DFT results

Compound	Case	Functional	Remark	Log10 of the reaction probability per collision from the gas (300 °C, if the layer doesn't block it)
reaction Rh(cod)(Cp)* → Rh(cod)* + (Cp)* on Rh(111) precovered with 3.8 NH per nm²	1.57 nm² cell, cod: 1,5-cyclooctadiene	harmonic transition-state theory on rev-vdW-DF2	this method missed its lab check on clean surfaces' barriers; any barrier to entering the layer is left out; only an estimate, as no saddle converged; may be too fast, as any rise to the separated fragments isn't counted	-3.4
the reaction NH3* → NH2* + H* on Mo(110) precovered with 1.7 (CH3)3CN per nm²	1.75 nm² cell	harmonic transition-state theory on rev-vdW-DF2	this method missed its lab check on clean surfaces' barriers; any barrier to entering the layer is left out	-0.1
the reaction (CH3)2NNH2* → CH3N(CH2)NH2* + H* on Ru(0001) precovered with 1.9 (EtCp) per nm²	1.59 nm² cell	harmonic transition-state theory on optB88-vdW//rev-vdW-DF2	the same calculation in rev-vdW-DF2 missed its lab check on clean surfaces' barriers; any barrier to entering the layer is left out; may be too fast, as any rise to the separated fragments isn't counted	-1.4
MoO2Br2(ads) → MoO2Br(ads) + Br(ads) on MoSi2(112) (tetragonal, Si termination, O precoverage 12.1 nm⁻²)	periodic surface cell of 1.24 square nanometres	harmonic transition-state theory on optB88-vdW//rev-vdW-DF2	the same calculation in rev-vdW-DF2 missed its lab check on clean surfaces' barriers; the layer has a lower arrangement that the search missed; the surface itself rearranges; the layer rearranges into a higher form than its reference, and a lower one may exist; may include a further rebuilding of the surface	-10.3
reaction Ir(acac)3* → Ir(CH3C(O)CC(CH3)O)(acac)2* + H* on Ir(111) precovered with 1.2 acac per nm²	1.61 nm² cell, acac: acetylacetonate	harmonic transition-state theory on r2SCAN+rVV10//rev-vdW-DF2	the same calculation in rev-vdW-DF2 missed its lab check on clean surfaces' barriers; any barrier to entering the layer is left out; may be too fast, as any rise to the separated fragments isn't counted	0.0